First-principles data

orthorhombic MgP₂ [Pna2₁] by r2SCAN+rVV10 => ρ_calc 2.08 g cm⁻³, E_compound − E_competing phases 78 meV/atom, cohesive energy E_c 3.43 eV atom⁻¹
tetragonal Sc₂InGe₂ [P4/mbm] by r²SCAN => ρ_calc 5.88 g cm⁻³, E_compound − E_competing phases 70 meV/atom, cohesive energy E_c 4.29 eV atom⁻¹, N(E_F) 0.53 per eV per atom
triclinic Al₈Ti₈Ta₅Nb₃O₄₈ [P1] by r²SCAN => ρ_calc 5.69 g cm⁻³, E_compound − E_competing phases 28 meV/atom, cohesive energy E_c 6.82 eV atom⁻¹
trigonal bismuth sulfide (Bi₂S₃) [P3̄m1] by optB88-vdW => ρ_calc 6.30 g cm⁻³, E_compound − E_competing phases 19 meV/atom; vs measured: Bi2S3 (bismuthinite, Pnma): density 6.8 g/cm³